First-principles data

Task: estimate the SevenNet-0 (machine-learned potential) result for Pb$_{2}$HfSnO$_{6}$ [P4/m] ((001) plane strained biaxially by -0.75%).
Answer: atomic volume 14 Å^3/atom

Q: What does MACE-MPA-0 (machine-learned potential) give for SrSnCO [P3m1]?
A: The formation energy is -0.7 eV/atom.

Q: What does GFN1-xTB (tight binding) give for In3Ga2AlN6 [Cm]?
A: The wavenumber of the lowest-lying optical phonon at the Brillouin zone centre (negative if imaginary) is 65.00 cm^-1.

Q: What does PBEsol give for W$_{3}$Mn$_{3}$Pt$_{2}$ [P$\bar{6}$m2] ((11$\bar{2}$0) plane strained biaxially by -1.5%)?
A: The unit-cell parameter a is 5.429 Å, the lattice parameter c is 4.173 Å, the volumetric mass density is 16.99 g/cm³, the average nearest-neighbor distance is 2.569 Å, the shortest Mn–neighbor distance in the first coordination shell is 2.511 Å and the maximum distance from Mn to its first-shell neighbors is 3.011 Å.